Calculated properties

amorphous SiO₂ film surface with an areal OH density of 4.1/nm², reaction O-[C6H15Si]* + Ru(EtCp)2 → O-Ru(EtCp)* + [C6H15Si]EtCp (Ru(EtCp)2 = bis(ethylcyclopentadienyl)ruthenium) at a full inhibitor layer of butyl(dimethylamino)dimethylsilane (bound by SiMe2(nBu)(NMe2) + H* → SiC6H15* + C2H7N; 2.1 per nm²), 1.45 nm² surface unit cell, gas-phase pressure of 10 Pa
functional: transition-state theory on rev-vdW-DF2//r²SCAN+rVV10
remark: not checked against measurements; from a constrained structure, not a true saddle; one patch of a glass that a learned potential made; the slab has a lower form; with estimated vibrations
common logarithm of the forward reaction rate coefficient (per second, from the adsorbed state) at 250 °C: -30.3

gas-phase reaction Ga(iBu)Cl2 → GaHCl2 + Me2C=CH2
functional: ωB97M-V//PBE0-D3(BJ)
remark: not checked against measurements
reaction enthalpy at 298 K: 108.8 kJ/mol
reaction free energy at 298 K and 1 bar: 59 kJ/mol
reaction free energy at 500 K and 1 bar: 23 kJ/mol
reaction free energy at 700 K and 1 bar: -13 kJ/mol

gaseous SiMe3(OPh)⁺, doublet, cation of: trimethyl(phenoxy)silane
functional: ωB97X-D3(BJ)
centre-to-ligand Si–C distance: 1.851 Å
r(Si-O): 1.779 Å
minimum bond angle θ(C–Si–C): 114 deg
widest C–Si–C angle: 115 deg
smallest angle between Si–C and Si–O bonds at the same Si atom: 101 deg
widest C–Si–O angle: 106 deg

Ce-doped t-Hf₀.₂₅Zr₀.₇₅O₂ (P42/nmc, 3.12% Ce on cation sites), zero external stress, random alloy modelled by one Zr₂₄Hf₇CeO₆₄ SQS
functional: r²SCAN+rVV10
Z*(Ce), mean: 5.37 e
Z*(Zr), mean: 5.45 e
Z*(Hf), mean: 5.36 e
Z*(O), mean: -2.71 e

diamond-cubic Ge, Si-N pair (Si(Ge)–N(Ge)), at the measured lattice, charge +1, C3v symmetry, atom: the defect's N, with 1 Si and 3 Ge as neighbours
functional: DFT-r2SCAN
Einstein frequency along the stiffest axis (all other atoms fixed): 445 cm^-1
Einstein-oscillator wavenumber ν̃_E for one atom vibrating along its second-stiffest axis in an otherwise rigid lattice: 340 cm^-1
single-atom vibrational frequency in the softest direction with all other atoms frozen: 339 cm^-1

surface step [Al(C₂H₅)₂(acac)]_ads → [Al(C₂H₅)₂]_ads + [acac]_ads on the Al/Co-terminated (110) facet of CoAl, acac: acetylacetonate
functional: harmonic transition-state theory on optB88-vdW//rev-vdW-DF2
remark: the same calculation in rev-vdW-DF2 missed its lab check on barriers; the program warned about an electronic state; DFT didn't follow the whole path
decadic logarithm of the forward rate coefficient in s⁻¹ at 200 °C: 2.2
decadic logarithm of the forward rate coefficient in s⁻¹ at 300 °C: 4.1
decadic logarithm of the forward rate coefficient in s⁻¹ at 400 °C: 5.5
log10 kb (s⁻¹ per site, unit coverages) at 300 °C: 8.4
log₁₀ of the surface reaction probability per collision from the gas phase at 300 °C: -0.3

wurtzite AlN co-doped with Hf on 8.33% of cation sites and C on 8.33% of anion sites, zero external stress, random alloy modelled by one Al₄₄Hf₄C₄N₄₄ SQS
functional: r²SCAN+rVV10
effective number of nearest neighbors of C: 4.1
mean C bond length: 1.980 Å

bare AlN(10-10), reacted SF6 (split into F3S (on N) and 3 × F (on Al)), coverage 1.08 per nm²
functional: r²SCAN on r²SCAN+rVV10 geometries
remark: other products may be lower
ΔVL on adsorption with respect to the adsorbate-free substrate: 0.47 eV

[Ag(C₂O₄)(H₂O)₂]- (solvent: water), roughly tetrahedral, singlet, ligand bound by 2 carboxyl O; ligand, in any protonation state: oxalate
functional: B3LYP-D4/C-PCM with 12 explicit outer waters
⟨r(Ag–O_carboxyl)⟩: 2.368 Å
average Ag–OH₂ bond length: 2.405 Å
number of hydrogen bonds donated to outer-sphere water molecules: 4
hydrogen-bond number NHB (donor: outer waters, acceptor: solute): 6

gas-phase DEA pathway from RuO(OH)₂ to the fragment anion OH⁻ and its neutral counterpart RuO(OH)
functional: PBE0-D3(BJ)//ωB97X-D3(BJ)
remark: not checked against measurements; a ground state's spin is unsure
minimum energy thermochemically required for the reaction at 0 K: 1.92 eV

elementary step SiFI* → SiF* + I* at the Ni/Si-terminated (111) surface of NiSi
functional: r²SCAN+rVV10//rev-vdW-DF2
remark: not checked against measurements; the surface itself rearranges; an adsorbate has partly split
ΔrE for separately adsorbed species: -0.72 eV

hydroxylated (0001) surface of wurtzite-type ZnO, bearing 5.6 bridging OH groups per square nanometre, reaction O-H* + SiMe3(NMe2) → O-SiMe3* + HNMe2 (first ligand exchange), lateral cell area of 1.08 nm²
functional: rev-vdW-DF2//r²SCAN+rVV10
remark: r2SCAN+rVV10 missed its lab check on barriers; a higher saddle may lie on the way; a more strongly bound state lies off this path; the polar slab has an unscreened field
activation energy from the adsorbed state: 0.83 eV
overall energy barrier including desorption (largest rise from any state to a later one): 0.83 eV

dissociative attachment process e + HO₂ → O + OH⁻ in the gas phase, parent molecule: hydroperoxyl radical
functional: r²SCAN-D4//ωB97X-D3(BJ)
remark: not checked against measurements
minimum energy thermochemically required for the reaction at 0 K: 1.34 eV

cleavage of the Si–Si bond in the Si cluster model Si(OH)₃-SiH₃ by HF in water, associative attack at 1 molar etchant, with 2 more water molecules included explicitly
functional: ωB97M-V/C-PCM//B3LYP-D4
remark: this method missed its lab check; the change with temperature is unreliable
log10 of the per-bond transition state theory rate in s⁻¹ at 80 °C in 1 M etchant: -2.9

polar orthorhombic (Pca21) Hf0.5Zr0.5O2 with Ca on 3.12% of the cation sites and compensating vacancies on 1.56% of the O sites, (111) film at +2% biaxial strain, one quasi-random Zr16Hf15CaO63 cell
functional: DFT-PBEsol
remark: not checked against measurements
lattice constant a: 5.287 Å
unit-cell edge b: 5.083 Å
unit-cell parameter c: 5.106 Å

the reactant complex of the gas-phase insertion SiH(CH3)3 + SiH2 → CH3Si(CH3)2SiH3, singlet
functional: ωB97X-D3(BJ)
entropy change from the isolated reactants at 298 K and 1 bar: -133.1 J/(mol K)
sum of Hirshfeld charges on the atoms of the first reactant: 0.18 e